## amorphous In-Ga-Zn oxide (In:Ga:Zn = 3:2:1), In atom (bonded to 5 O; 3.11 Å from the defect) at interstitial H (charge -1; as a hydroxyl; nearest metals Ga at 2.4 Å, In at 2.8 Å, In at 2.9 Å, In at 3.1 Å and Ga at 3.1 Å)
r2SCAN results
remark: such values missed their lab check, which had only other elements; a learned potential made the glass; metals trap two of the electrons, and in HSE06 such forms are almost never as stable as charge +1; includes a lasting rearrangement of the glass
¹¹⁵In nuclear quadrupole coupling constant (C_Q): -146 MHz
η (EFG): 0.79

## a-InGaZnO (In:Ga:Zn = 1:2:1), In atom (neighbours O at 2.10, 2.11, 2.19, 2.19 and 2.21 Å; nearest metal Ga at 2.88 Å; 2.4 Å from the defect) at an O vacancy holding one H (charge 0; as H on metal; the missing O was bonded to 3 In and 1 Ga; nearest metals Ga at 2.2 Å, In at 2.4 Å, In at 2.5 Å, In at 2.6 Å and Zn at 3.1 Å)
HSE06 on r2SCAN geometries results
remark: not checked against measurements; a learned potential made the glass; it may ionize in a larger cell; this method's Ga and In couplings were 30 to 70% too small in two measured radicals; the isotropic part lacks core polarization; this form is never the stable one in HSE06
isotropic hyperfine constant A_iso of ¹¹⁵In: 242 MHz
¹¹⁵In HFCC (smallest-magnitude principal component): 239 MHz
intermediate-magnitude principal value of the ¹¹⁵In hyperfine tensor: 240 MHz
principal value of A(¹¹⁵In) with the largest magnitude: 247 MHz